Relaxed structures from a DFT study of these cases:
- an O vacancy with added 2 H near the interface of Si4O5N2 on Si(001)
- an O vacancy near the interface of Si4O5N2 on Si(001)

They can include metastable forms and reference structures, such as a clean host or a free molecule. Learned potentials proposed many of the starting structures, and made any amorphous part.

A periodic cell (H8N22O53Si154, charge +1, net moment 1 μB), relaxed in r2SCAN:
237
Lattice="11.5491 0 0 0 11.5491 0 -0.5436 -0.5228 28.8671" pbc="T T T"
O 10.899 7.307 0.151
Si 4.374 7.457 0.349
O 0.397 11.343 0.286
O 3.313 11.31 0.32
Si 10.302 11.428 0.485
Si 2.207 3.589 0.638
Si 9.32 3.854 0.557
Si 4.956 11.307 0.58
Si 5.236 3.442 0.797
Si 9.463 7.462 1
Si 2.171 7.579 1.019
Si 1.846 11.355 1.104
O 5.616 7.96 1.483
Si 9.571 1.793 1.798
Si 1.778 5.509 2.035
Si 9.566 9.58 1.954
Si 5.495 1.548 2.082
H 5.92 7.192 2.058
Si 1.847 1.836 2.202
Si 9.389 5.518 2.224
Si 5.56 9.616 2.186
Si 5.571 5.114 2.376
Si 1.806 9.428 2.367
Si 7.595 1.697 3.249
Si 11.365 1.849 3.397
Si 11.4 5.541 3.45
Si 7.614 9.569 3.361
Si 3.615 5.528 3.549
Si 11.338 9.444 3.521
Si 3.708 1.71 3.598
Si 7.512 5.531 3.579
Si 3.724 9.468 3.665
Si 7.55 3.551 4.82
Si 11.365 7.486 4.82
Si 7.524 7.582 4.769
Si 7.566 11.43 4.782
Si 11.373 11.438 4.774
Si 3.695 3.636 4.94
Si 11.389 3.673 4.869
Si 3.705 7.477 4.899
Si 3.683 11.386 4.974
Si 5.649 3.642 6.232
Si 9.46 3.642 6.219
Si 1.736 7.511 6.201
Si 5.644 7.528 6.212
Si 9.44 7.512 6.174
Si 1.705 11.396 6.209
Si 5.66 11.395 6.207
Si 9.474 11.406 6.168
Si 1.745 3.647 6.258
Si 1.721 9.46 7.533
Si 9.456 9.465 7.523
Si 1.742 1.728 7.603
Si 5.628 1.73 7.596
Si 9.469 1.729 7.592
Si 1.752 5.601 7.587
Si 5.655 5.596 7.571
Si 9.432 5.596 7.561
Si 5.621 9.465 7.56
Si 3.685 1.725 8.926
Si 7.54 1.73 8.948
Si 3.701 5.612 8.927
Si 11.366 5.608 8.94
Si 3.653 9.479 8.878
Si 7.544 9.473 8.916
Si 11.372 9.471 8.909
Si -0.163 1.726 8.963
Si 7.542 5.608 8.962
Si 7.526 -0.18 10.331
Si -0.165 3.66 10.289
Si 3.688 3.653 10.264
Si 7.525 3.656 10.279
Si -0.166 7.571 10.276
Si 3.665 7.58 10.26
Si 7.536 7.566 10.286
Si -0.162 11.358 10.333
Si 3.663 11.361 10.295
Si 1.774 3.639 11.639
Si 9.444 3.623 11.614
Si 5.6 3.669 11.633
Si 5.586 7.649 11.615
Si 9.469 7.596 11.632
Si 1.772 -0.188 11.703
Si 5.567 -0.175 11.672
Si 9.459 -0.171 11.691
Si 1.752 7.548 11.661
Si 9.484 5.598 12.837
Si 5.537 5.682 12.848
Si 5.563 1.747 13.023
Si 1.755 5.572 12.963
Si 1.748 1.743 13.068
Si 9.444 1.748 13.06
Si 1.808 9.447 13.091
Si 5.616 9.512 13.119
Si 9.449 9.482 13.082
Si 7.518 5.766 14.039
Si -0.215 5.429 14.249
Si 3.692 5.665 14.31
Si -0.185 1.703 14.446
Si 7.48 1.718 14.386
Si 3.675 1.806 14.444
Si -0.151 9.413 14.405
Si 3.715 9.453 14.537
Si 7.555 9.62 14.521
Si 7.324 3.854 15.287
Si -0.13 7.356 15.528
Si 7.524 7.541 15.587
Si -0.185 -0.242 15.813
Si 3.734 -0.104 15.825
Si -0.27 3.609 15.84
Si 3.606 3.803 15.752
Si 3.728 7.467 15.875
Si 7.617 -0.016 16.064
Si 9.06 3.858 16.754
Si 5.617 4.445 16.8
Si 9.48 7.083 16.774
Si 5.773 6.797 16.945
Si 1.678 6.879 16.932
Si 1.744 0.179 17.029
H 1.727 1.678 17.03
Si 1.695 4.374 17.066
Si 5.576 -0.039 17.324
N 9.274 5.429 17.414
Si 9.677 -0.033 17.475
O 8.294 2.761 17.785
O 1.361 7.848 18.229
O 5.351 10.115 18.222
O 6.033 3.96 18.348
N 5.645 1.347 18.441
N 9.759 7.639 18.413
O 10.238 1.133 18.52
O 6.268 6.982 18.505
O 9.468 10.244 18.462
Si 6.893 2.607 18.614
O 1.968 3.719 18.554
Si 9.683 6.013 18.948
Si 1.833 -0.043 19.365
Si 9.374 8.944 19.419
O 11.113 5.445 19.46
N 3.548 -0.095 19.627
O 3.398 8.675 19.574
Si 4.412 9.946 19.563
Si 1.789 8.383 19.688
Si 4.529 1.328 19.801
Si 7.118 7.076 19.883
Si 10.851 1.339 20.028
N 1.031 1.498 19.956
Si 1.908 3.049 20.033
N 7.784 8.677 20.01
N 1.166 10.001 20.049
O 7.392 2.339 20.122
N 8.465 5.938 20.125
N 3.472 2.539 20.571
O 1.335 7.112 20.682
O 7.542 -0.284 20.799
Si 0.427 5.71 20.814
O 10.355 9.035 20.765
O 5.398 9.713 20.825
O 10.571 0.007 20.892
O 10.132 2.52 20.888
H 6.129 6.851 20.938
O 1.311 4.307 20.978
Si 7.004 9.761 21.063
Si 7.035 1.2 21.242
Si -0.126 10.215 21.168
N 5.355 1.177 21.359
Si 8.993 5.66 21.728
N 10.729 5.883 22.027
H 2.894 0.547 22.103
Si 3.865 1.643 22.076
O 8.601 4.174 22.229
Si 9.237 2.692 22.255
O 7.992 1.661 22.462
O 8.089 6.707 22.578
O 7.317 9.297 22.601
O 0.522 10.432 22.653
Si 7.221 7.847 23.311
O 5.632 7.457 23.357
O 3.915 2.108 23.644
O 10.162 2.488 23.558
H 1.343 4.905 23.694
Si 10.937 6.204 23.705
O 10.739 7.791 24.036
Si 0.979 10.943 24.144
H 7.038 4.442 24.349
N 0.854 5.545 24.307
O 3.202 8.121 24.3
O 2.483 -0.007 24.375
O 9.647 5.569 24.483
O 0.026 0.595 24.637
Si 4.687 7.568 24.662
Si 3.556 1.099 24.907
Si 10.466 1.719 24.937
N 7.813 7.794 24.925
N 0.835 9.518 25.081
N 7.093 5.012 25.183
Si 8.375 6.138 25.312
Si 10.866 8.794 25.308
O 4.904 0.337 25.395
O 4.587 6.101 25.389
O 9.759 9.96 25.414
Si 2.167 8.565 25.492
O 9.189 0.979 25.612
N 5.352 8.691 25.789
O 10.98 2.835 25.977
Si 1.346 5.627 25.955
Si 7.035 8.885 26.027
N 7.258 10.607 26.018
O 3.03 2.006 26.149
Si 5.719 5.218 26.17
O 1.825 7.154 26.236
Si 8.888 11.064 26.231
O 2.48 4.544 26.377
O 2.925 9.543 26.525
Si 5.928 -0.005 26.619
O 10.853 7.947 26.688
N 5.094 3.738 26.779
N 8.839 6.198 26.948
Si 3.398 3.358 26.995
N 0.002 5.309 26.994
Si 4.392 9.239 27.082
O 6.479 1.365 27.287
Si -0.374 3.663 27.337
Si 10.437 6.548 27.407
O 6.244 6.076 27.477
O 7.407 8.426 27.553
N 5.077 10.625 27.839
O 9.219 11.032 27.826
Si 6.106 2.831 27.892
Si 7.605 6.846 27.952
O 0.778 2.879 28.152
O 4.191 8.073 28.162
O 7.485 3.485 28.424
O 9.956 3.639 28.372
H 1.13 7.278 28.519
N 3.218 3.122 28.736
H 4.222 5.595 28.768

A periodic cell (H8N22O53Si154, charge +1, net moment 1 μB), relaxed in r2SCAN:
237
Lattice="11.5491 0 0 0 11.5491 0 -0.5436 -0.5228 28.8671" pbc="T T T"
O 10.908 7.296 0.151
O 0.404 11.341 0.287
O 3.32 11.296 0.326
Si 4.436 7.533 0.491
Si 10.312 11.424 0.497
Si 9.318 3.845 0.564
Si 4.967 11.277 0.619
Si 2.208 3.588 0.657
Si 5.234 3.465 0.833
Si 2.189 7.557 1.026
Si 9.512 7.463 1.063
Si 1.855 11.343 1.111
O 5.608 7.966 1.554
Si 9.57 1.788 1.808
Si 9.574 9.594 1.984
Si 5.499 1.549 2.081
Si 1.785 5.502 2.055
Si 1.857 1.826 2.209
Si 9.388 5.5 2.243
Si 5.573 9.533 2.176
Si 5.573 5.235 2.304
Si 1.822 9.416 2.376
Si 7.591 1.704 3.258
Si 11.373 1.849 3.401
Si 7.608 9.573 3.372
Si 3.64 5.536 3.544
Si 11.405 5.536 3.461
Si 11.357 9.441 3.534
Si 3.719 1.718 3.607
Si 7.489 5.546 3.566
Si 3.744 9.482 3.672
Si 7.55 3.572 4.809
Si 11.367 7.482 4.833
Si 7.531 7.585 4.765
Si 7.574 11.434 4.786
Si 11.38 11.438 4.783
Si 3.704 3.65 4.936
Si 11.393 3.669 4.879
Si 3.708 7.486 4.895
Si 3.686 11.392 4.98
Si 5.655 3.645 6.232
Si 9.455 3.645 6.217
Si 1.746 7.509 6.205
Si 5.649 7.53 6.209
Si 9.436 7.511 6.179
Si 1.712 11.401 6.217
Si 5.666 11.397 6.209
Si 9.478 11.41 6.173
Si 1.757 3.649 6.259
Si 1.725 9.46 7.535
Si 9.46 9.466 7.525
Si 1.746 1.734 7.609
Si 5.633 1.733 7.596
Si 9.473 1.735 7.594
Si 1.756 5.601 7.592
Si 5.659 5.599 7.57
Si 9.437 5.596 7.565
Si 5.626 9.464 7.56
Si 3.692 1.726 8.929
Si 3.707 5.611 8.929
Si 11.37 5.607 8.944
Si 3.659 9.479 8.879
Si 7.548 9.473 8.918
Si 11.376 9.472 8.911
Si -0.16 1.73 8.967
Si 7.544 1.73 8.95
Si 7.545 5.608 8.964
Si 7.53 -0.18 10.333
Si -0.162 3.661 10.295
Si 3.693 3.654 10.267
Si 7.529 3.656 10.282
Si -0.162 7.571 10.279
Si 3.668 7.579 10.262
Si 7.54 7.566 10.288
Si -0.159 11.36 10.335
Si 3.667 11.361 10.296
Si 1.779 3.638 11.642
Si 9.447 3.623 11.619
Si 5.605 3.667 11.636
Si 5.59 7.647 11.617
Si 9.472 7.595 11.635
Si 1.776 -0.189 11.705
Si 5.571 -0.176 11.673
Si 9.463 -0.172 11.693
Si 1.756 7.547 11.664
Si 9.486 5.597 12.841
Si 5.541 5.681 12.852
Si 5.566 1.744 13.026
Si 1.758 5.571 12.966
Si 1.752 1.742 13.071
Si 9.447 1.746 13.064
Si 1.81 9.447 13.093
Si 5.619 9.51 13.121
Si 9.452 9.481 13.085
Si 7.521 5.763 14.044
Si -0.212 5.427 14.253
Si 3.695 5.662 14.313
Si -0.182 1.701 14.449
Si 7.482 1.716 14.389
Si 3.678 1.804 14.447
Si -0.149 9.411 14.408
Si 3.717 9.451 14.539
Si 7.558 9.618 14.524
Si 7.326 3.85 15.292
Si -0.128 7.354 15.532
Si 7.525 7.54 15.591
Si -0.184 -0.244 15.817
Si 3.737 -0.107 15.829
Si -0.268 3.606 15.843
Si 3.608 3.8 15.755
Si 3.729 7.465 15.877
Si 7.618 -0.019 16.068
Si 9.061 3.853 16.758
Si 5.618 4.442 16.804
Si 9.48 7.08 16.776
Si 5.772 6.794 16.948
Si 1.68 6.874 16.934
Si 1.747 0.178 17.031
H 1.732 1.677 17.04
Si 1.697 4.37 17.069
Si 5.577 -0.043 17.328
N 9.273 5.426 17.419
Si 9.677 -0.037 17.478
O 8.296 2.76 17.796
O 1.364 7.84 18.235
O 5.353 10.112 18.232
O 6.032 3.957 18.355
N 9.759 7.634 18.418
O 10.236 1.128 18.529
N 5.646 1.343 18.451
O 6.262 6.979 18.512
O 9.469 10.241 18.469
Si 6.893 2.604 18.621
O 1.969 3.717 18.561
Si 9.682 6.008 18.95
Si 1.833 -0.047 19.365
Si 9.376 8.94 19.422
O 11.111 5.437 19.465
N 3.547 -0.099 19.637
O 3.399 8.67 19.585
Si 4.412 9.942 19.569
Si 1.79 8.378 19.691
Si 4.529 1.324 19.808
Si 7.118 7.073 19.883
Si 10.852 1.333 20.034
N 1.031 1.493 19.962
Si 1.908 3.044 20.037
N 7.785 8.673 20.015
O 7.39 2.338 20.131
N 8.463 5.933 20.131
N 1.165 9.995 20.051
N 3.471 2.534 20.58
O 1.333 7.107 20.688
O 7.543 -0.287 20.809
Si 0.428 5.704 20.815
O 10.354 9.029 20.771
O 5.398 9.709 20.833
O 10.575 0.003 20.904
O 10.132 2.513 20.898
H 6.136 6.849 20.946
O 1.311 4.302 20.985
Si 7.005 9.758 21.064
Si 7.032 1.196 21.248
Si -0.125 10.207 21.169
N 5.353 1.17 21.369
Si 8.993 5.65 21.728
N 10.727 5.873 22.03
H 2.889 0.542 22.112
Si 3.862 1.636 22.083
O 8.602 4.168 22.245
Si 9.237 2.682 22.262
O 7.986 1.658 22.472
O 8.094 6.692 22.596
O 7.317 9.289 22.605
O 0.525 10.413 22.656
Si 7.218 7.838 23.305
O 5.627 7.449 23.352
O 10.153 2.48 23.572
O 3.914 2.097 23.656
H 1.336 4.89 23.689
Si 10.943 6.199 23.702
O 10.733 7.787 24.029
Si 0.977 10.929 24.145
N 0.856 5.535 24.303
O 3.189 8.101 24.304
O 2.48 -0.021 24.38
H 7.184 4.346 24.383
O 9.659 5.569 24.505
O 0.019 0.578 24.633
Si 4.681 7.571 24.652
Si 3.551 1.083 24.915
Si 10.464 1.702 24.944
N 7.794 7.781 24.931
N 0.829 9.506 25.087
N 7.127 4.988 25.164
Si 8.388 6.151 25.311
Si 10.861 8.784 25.305
O 4.9 0.327 25.409
O 4.606 6.08 25.368
O 9.747 9.943 25.416
Si 2.159 8.553 25.503
O 9.187 0.963 25.623
N 5.336 8.678 25.79
O 10.987 2.813 25.985
Si 5.701 5.105 26.043
Si 1.342 5.612 25.954
Si 7.013 8.882 26.023
N 7.252 10.594 26.027
O 3.017 1.989 26.156
O 1.813 7.14 26.234
Si 8.885 11.049 26.243
O 2.484 4.533 26.366
O 2.918 9.532 26.53
Si 5.915 -0.025 26.64
O 10.836 7.924 26.678
N 5.088 3.705 26.768
Si 3.374 3.337 27.01
N -0.005 5.289 26.988
N 8.822 6.195 26.959
Si 4.378 9.22 27.103
O 6.474 1.346 27.303
Si -0.373 3.643 27.346
Si 10.444 6.53 27.413
O 6.248 5.996 27.489
O 7.352 8.4 27.556
O 9.218 11.003 27.834
Si 6.098 2.801 27.926
N 5.074 10.6 27.852
Si 7.677 6.879 28.012
H 5.467 5.977 28.125
O 4.19 8.006 28.124
O 0.785 2.875 28.161
O 7.481 3.48 28.419
O 9.945 3.633 28.363
H 1.162 7.253 28.521
N 3.22 3.138 28.744
H 4.295 5.681 28.775

A periodic cell (H8N22O53Si154, charge +1, net moment 1 μB), relaxed in r2SCAN:
237
Lattice="11.5491 0 0 0 11.5491 0 -0.5436 -0.5228 28.8671" pbc="T T T"
O 10.864 7.279 0.16
O 0.393 11.344 0.311
O 3.303 11.306 0.333
Si 4.344 7.53 0.4
Si 10.296 11.417 0.495
Si 2.216 3.603 0.645
Si 9.313 3.847 0.566
Si 4.956 11.255 0.593
Si 5.246 3.359 0.821
Si 9.432 7.442 1.01
Si 2.123 7.658 0.977
H 6.306 6.057 1.095
Si 1.846 11.361 1.119
O 5.373 7.955 1.614
Si 9.565 1.783 1.816
Si 1.821 5.566 2.007
Si 9.54 9.565 1.967
Si 5.502 1.482 2.094
Si 1.85 1.851 2.219
Si 5.759 5.207 2.168
Si 5.496 9.515 2.163
Si 9.41 5.502 2.25
Si 1.789 9.442 2.408
Si 7.596 1.664 3.265
Si 7.566 9.534 3.339
Si 11.368 1.852 3.403
Si 11.446 5.546 3.427
Si 3.754 5.594 3.406
Si 11.314 9.459 3.53
Si 3.723 1.718 3.599
Si 7.551 5.452 3.626
Si 3.71 9.524 3.695
Si 7.539 7.545 4.747
Si 11.381 7.485 4.815
Si 7.567 11.386 4.777
Si 11.366 11.442 4.793
Si 7.592 3.505 4.857
Si 3.757 3.705 4.854
Si 11.417 3.687 4.865
Si 3.737 7.489 4.856
Si 3.673 11.417 5.008
Si 5.667 3.637 6.221
Si 9.498 3.626 6.232
Si 1.808 3.675 6.203
Si 1.77 7.511 6.171
Si 5.662 7.525 6.192
Si 9.447 7.505 6.16
Si 1.699 11.412 6.227
Si 5.669 11.395 6.21
Si 9.466 11.4 6.175
Si 1.745 9.454 7.522
Si 9.475 9.453 7.518
Si 5.639 1.732 7.594
Si 9.493 1.721 7.602
Si 1.769 1.763 7.585
Si 1.775 5.606 7.567
Si 5.668 5.594 7.556
Si 9.453 5.592 7.555
Si 5.637 9.456 7.55
Si 3.701 1.724 8.923
Si 7.555 1.735 8.943
Si -0.16 5.607 8.925
Si 3.719 5.611 8.915
Si 7.556 5.609 8.949
Si -0.157 9.465 8.898
Si 3.673 9.474 8.871
Si 7.559 9.47 8.907
Si -0.134 1.734 8.955
Si 7.544 -0.18 10.318
Si -0.148 3.664 10.281
Si 3.701 3.655 10.256
Si 7.538 3.661 10.272
Si -0.144 7.565 10.266
Si 3.68 7.574 10.252
Si 7.551 7.563 10.275
Si -0.131 11.358 10.316
Si 3.68 11.358 10.287
Si 1.789 3.638 11.634
Si 9.46 3.625 11.606
Si 5.614 3.67 11.626
Si 5.603 7.645 11.608
Si 9.486 7.594 11.62
Si 1.791 -0.194 11.7
Si 5.587 -0.177 11.663
Si 9.483 -0.171 11.671
Si 1.769 7.545 11.656
Si 9.5 5.598 12.828
Si 5.549 5.68 12.844
Si 5.579 1.746 13.014
Si 9.463 1.744 13.046
Si 1.771 5.571 12.956
Si 1.765 1.74 13.059
Si 1.825 9.442 13.087
Si 5.632 9.509 13.11
Si 9.469 9.482 13.067
Si 7.534 5.762 14.035
Si -0.2 5.427 14.246
Si 3.705 5.663 14.309
Si -0.17 1.698 14.44
Si 7.499 1.713 14.378
Si 3.689 1.802 14.439
Si -0.138 9.41 14.401
Si 3.731 9.45 14.533
Si 7.574 9.617 14.511
Si 7.339 3.848 15.279
Si -0.114 7.352 15.525
Si 7.541 7.539 15.579
Si 3.621 3.798 15.746
Si -0.172 -0.245 15.808
Si 3.746 -0.108 15.82
Si -0.253 3.605 15.831
Si 3.744 7.465 15.873
Si 7.63 -0.021 16.057
Si 9.073 3.852 16.753
Si 5.634 4.44 16.796
Si 9.494 7.075 16.775
Si 5.79 6.794 16.942
Si 1.691 6.875 16.933
Si 1.756 0.172 17.029
H 1.738 1.671 17.026
Si 1.71 4.367 17.067
Si 5.586 -0.044 17.322
N 9.29 5.421 17.412
Si 9.691 -0.04 17.477
O 8.305 2.754 17.778
O 1.37 7.841 18.228
O 5.361 10.107 18.213
O 6.049 3.953 18.341
N 5.654 1.341 18.437
N 9.77 7.631 18.41
O 10.247 1.126 18.521
O 6.289 6.974 18.497
O 9.479 10.233 18.455
Si 6.905 2.596 18.613
O 1.98 3.707 18.551
Si 9.695 6.005 18.951
Si 1.843 -0.052 19.368
Si 9.384 8.936 19.42
O 11.125 5.439 19.461
N 3.56 -0.103 19.619
O 3.409 8.666 19.564
Si 4.423 9.937 19.558
Si 1.8 8.374 19.69
Si 4.539 1.321 19.802
Si 7.131 7.067 19.884
Si 10.862 1.329 20.033
N 1.041 1.488 19.953
Si 1.919 3.04 20.034
N 7.794 8.669 20.008
N 1.178 9.992 20.05
O 7.407 2.324 20.116
N 8.476 5.928 20.124
N 3.481 2.528 20.57
O 1.345 7.103 20.68
O 7.552 -0.296 20.798
Si 0.435 5.701 20.821
O 10.368 9.024 20.761
O 5.408 9.704 20.816
O 10.582 -0.006 20.889
O 10.144 2.508 20.894
H 6.132 6.841 20.929
O 1.32 4.297 20.974
Si 7.013 9.75 21.066
Si 7.048 1.188 21.242
Si -0.114 10.203 21.173
N 5.367 1.169 21.356
Si 9.001 5.651 21.733
N 10.737 5.871 22.033
H 2.909 0.528 22.096
Si 3.875 1.629 22.08
O 8.608 4.162 22.223
Si 9.248 2.683 22.262
O 8.002 1.65 22.461
O 8.088 6.7 22.566
O 7.318 9.282 22.6
O 0.533 10.416 22.654
Si 7.218 7.831 23.314
O 5.629 7.44 23.351
O 3.919 2.095 23.644
O 10.168 2.481 23.566
H 1.318 4.855 23.727
Si 10.939 6.188 23.719
O 10.744 7.776 24.043
Si 0.984 10.927 24.152
N 0.852 5.526 24.324
O 3.197 8.101 24.302
O 2.485 -0.016 24.373
H 7.024 4.425 24.352
O 9.636 5.556 24.479
O 0.027 0.581 24.631
Si 4.686 7.552 24.662
Si 3.559 1.087 24.914
Si 10.473 1.706 24.946
N 7.814 7.777 24.923
N 0.834 9.503 25.087
N 7.083 4.995 25.185
Si 8.365 6.118 25.318
Si 10.865 8.779 25.317
O 4.909 0.328 25.394
O 4.582 6.082 25.382
O 9.762 9.95 25.419
Si 2.169 8.55 25.5
O 9.197 0.967 25.619
N 5.355 8.69 25.769
O 10.997 2.82 25.983
Si 1.345 5.614 25.977
Si 7.034 8.872 26.024
N 7.262 10.594 26.018
O 3.028 1.996 26.15
Si 5.707 5.201 26.178
O 1.816 7.144 26.245
Si 8.889 11.052 26.238
O 2.472 4.526 26.401
O 2.929 9.54 26.517
Si 5.933 -0.016 26.622
O 10.837 7.931 26.695
N 5.092 3.72 26.794
Si 3.4 3.34 27.014
N -0.007 5.297 27.009
N 8.824 6.178 26.953
Si 4.398 9.229 27.075
O 6.509 1.355 27.265
Si -0.377 3.65 27.346
Si 10.42 6.532 27.417
O 6.23 6.067 27.473
O 7.405 8.412 27.549
N 5.074 10.62 27.838
O 9.223 11.022 27.834
Si 6.1 2.799 27.904
Si 7.586 6.831 27.957
O 4.219 8.046 28.12
O 0.777 2.877 28.17
O 9.94 3.603 28.364
O 7.468 3.474 28.451
H 0.991 7.415 28.529
N 3.225 3.078 28.753
H 4.015 5.644 28.759

A periodic cell (H8N22O53Si154, charge +1, net moment 1 μB), relaxed in r2SCAN:
237
Lattice="11.5491 0 0 0 11.5491 0 -0.5436 -0.5228 28.8671" pbc="T T T"
O 10.905 7.272 0.159
O 3.31 11.311 0.328
O 0.399 11.354 0.298
Si 10.305 11.429 0.508
Si 9.312 3.847 0.567
Si 4.421 7.399 0.56
Si 4.952 11.274 0.637
Si 2.209 3.601 0.659
Si 5.232 3.455 0.842
Si 9.479 7.455 1.027
Si 2.168 7.632 1.007
Si 1.847 11.372 1.121
O 5.593 7.963 1.551
Si 9.561 1.792 1.815
Si 1.783 5.544 2.028
Si 9.559 9.583 1.968
Si 5.498 1.545 2.095
Si 1.85 1.851 2.222
Si 9.38 5.51 2.237
Si 5.544 9.525 2.184
Si 5.562 5.236 2.303
Si 1.801 9.452 2.394
Si 7.589 1.704 3.268
Si 11.364 1.858 3.408
Si 11.402 5.554 3.447
Si 7.595 9.576 3.363
Si 3.626 5.548 3.538
Si 11.33 9.451 3.535
Si 3.713 1.718 3.614
Si 7.481 5.55 3.563
Si 3.725 9.484 3.685
Si 7.542 3.578 4.811
Si 11.359 7.491 4.831
Si 7.521 7.589 4.761
Si 7.566 11.431 4.787
Si 11.367 11.446 4.786
Si 3.697 3.658 4.933
Si 11.39 3.687 4.873
Si 3.698 7.487 4.903
Si 3.678 11.396 4.99
Si 5.648 3.653 6.232
Si 9.452 3.655 6.214
Si 1.735 7.514 6.209
Si 5.643 7.534 6.211
Si 9.428 7.517 6.177
Si 1.701 11.404 6.221
Si 5.661 11.4 6.214
Si 9.468 11.414 6.178
Si 1.75 3.656 6.258
Si 1.72 9.464 7.539
Si 9.455 9.469 7.528
Si 1.739 1.739 7.609
Si 5.627 1.739 7.597
Si 9.467 1.743 7.593
Si 1.75 5.605 7.595
Si 5.654 5.604 7.573
Si 9.431 5.602 7.566
Si 5.621 9.468 7.564
Si 3.686 1.73 8.93
Si 3.702 5.615 8.932
Si 11.364 5.61 8.946
Si 3.654 9.481 8.883
Si 7.544 9.476 8.921
Si 11.371 9.474 8.915
Si -0.166 1.734 8.968
Si 7.539 1.737 8.951
Si 7.541 5.612 8.966
Si -0.162 -0.186 10.337
Si 3.664 -0.185 10.298
Si 7.527 -0.175 10.334
Si -0.166 3.663 10.297
Si 3.69 3.656 10.27
Si 7.526 3.66 10.286
Si -0.165 7.572 10.283
Si 3.665 7.582 10.266
Si 7.538 7.569 10.292
Si 1.776 3.639 11.644
Si 9.445 3.624 11.622
Si 5.602 3.669 11.639
Si 5.588 7.649 11.621
Si 9.47 7.595 11.639
Si 1.774 -0.187 11.707
Si 5.569 -0.174 11.675
Si 9.461 -0.17 11.695
Si 1.754 7.548 11.668
Si 9.487 5.598 12.845
Si 5.54 5.682 12.856
Si 5.566 1.746 13.029
Si 1.758 5.572 12.969
Si 1.751 1.743 13.074
Si 9.447 1.747 13.068
Si 1.81 9.449 13.096
Si 5.619 9.512 13.124
Si 9.452 9.482 13.088
Si 7.521 5.762 14.048
Si -0.211 5.426 14.257
Si 3.695 5.662 14.317
Si 7.483 1.714 14.393
Si -0.148 9.411 14.411
Si -0.18 1.7 14.453
Si 3.678 1.804 14.451
Si 3.718 9.451 14.542
Si 7.559 9.617 14.527
Si 7.329 3.849 15.296
Si -0.124 7.353 15.535
Si 7.529 7.539 15.595
Si -0.181 -0.245 15.822
Si 3.74 -0.107 15.832
Si -0.264 3.604 15.849
Si 3.611 3.8 15.759
Si 3.732 7.465 15.88
Si 7.622 -0.021 16.072
Si 9.065 3.85 16.761
Si 5.622 4.44 16.808
Si 9.486 7.078 16.779
Si 5.776 6.792 16.95
Si 1.684 6.872 16.938
Si 1.75 0.172 17.037
H 1.733 1.671 17.05
Si 1.702 4.366 17.077
Si 5.582 -0.044 17.331
N 9.28 5.423 17.419
Si 9.683 -0.043 17.485
O 8.302 2.757 17.801
O 1.368 7.84 18.239
O 5.359 10.108 18.231
O 6.037 3.954 18.359
N 9.77 7.629 18.422
O 10.242 1.116 18.543
N 5.652 1.339 18.456
O 6.27 6.978 18.512
O 9.479 10.233 18.475
Si 6.898 2.602 18.626
O 1.98 3.711 18.567
Si 9.692 6.002 18.951
Si 1.841 -0.055 19.372
Si 9.387 8.932 19.428
O 11.121 5.431 19.466
N 3.555 -0.105 19.642
O 3.409 8.664 19.585
Si 4.421 9.937 19.57
Si 1.799 8.372 19.696
Si 4.537 1.317 19.814
Si 7.126 7.066 19.884
Si 10.863 1.322 20.045
N 1.041 1.486 19.968
Si 1.917 3.037 20.044
N 7.795 8.666 20.018
O 7.393 2.336 20.137
N 8.471 5.924 20.127
N 1.177 9.988 20.063
N 3.478 2.525 20.592
O 1.344 7.099 20.691
O 7.553 -0.291 20.807
Si 0.436 5.698 20.818
O 10.364 9.023 20.778
O 5.408 9.703 20.832
O 10.597 -0.003 20.929
O 10.14 2.505 20.901
H 6.141 6.842 20.943
O 1.315 4.293 20.99
Si 7.014 9.754 21.064
Si -0.11 10.194 21.186
Si 7.042 1.191 21.252
N 5.362 1.159 21.376
Si 8.999 5.644 21.726
N 10.732 5.874 22.028
H 2.893 0.531 22.123
Si 3.872 1.622 22.092
O 8.612 4.16 22.24
Si 9.246 2.677 22.264
O 7.998 1.65 22.475
O 8.095 6.689 22.582
O 7.325 9.288 22.605
O 0.541 10.376 22.679
O 5.633 7.451 23.346
Si 7.227 7.833 23.3
O 10.172 2.475 23.568
O 3.93 2.072 23.668
H 1.262 4.776 23.704
Si 10.947 6.184 23.705
O 10.778 7.771 24.06
Si 0.998 10.908 24.162
N 0.852 5.49 24.293
O 3.207 8.138 24.336
O 2.505 -0.052 24.41
H 7.11 4.353 24.396
O 9.651 5.558 24.483
O 0.042 0.569 24.627
Si 4.693 7.565 24.648
Si 3.57 1.067 24.931
Si 10.486 1.694 24.938
N 7.816 7.777 24.918
N 0.855 9.504 25.137
N 7.103 4.995 25.177
Si 8.383 6.128 25.308
Si 10.882 8.772 25.336
O 4.908 0.294 25.433
O 4.593 6.095 25.38
O 9.767 9.933 25.437
Si 2.162 8.516 25.541
O 9.207 0.957 25.614
N 5.371 8.689 25.772
Si 1.334 5.563 25.943
O 11.011 2.798 25.984
Si 7.061 8.884 26.013
N 7.272 10.601 26.032
Si 5.714 5.173 26.13
O 3.048 1.97 26.175
O 1.801 7.09 26.215
Si 8.905 11.052 26.25
O 2.48 4.497 26.36
Si 5.932 -0.037 26.659
O 10.852 7.916 26.708
O 2.913 9.38 26.689
N 5.098 3.725 26.79
N 8.839 6.174 26.947
Si 3.397 3.33 27.017
N -0.002 5.267 26.996
Si 4.437 9.19 27.095
O 6.453 1.337 27.338
Si -0.373 3.623 27.352
O 6.213 6.144 27.427
Si 10.447 6.511 27.419
O 7.411 8.414 27.544
H 5.192 7.117 27.678
O 9.224 11.026 27.842
Si 6.094 2.816 27.935
N 5.092 10.553 27.877
Si 7.648 6.846 27.966
O 4.425 7.758 28.011
O 0.781 2.857 28.174
O 7.478 3.493 28.421
O 9.94 3.603 28.361
H 1.162 7.317 28.493
N 3.22 3.119 28.751
H 4.143 5.552 28.846
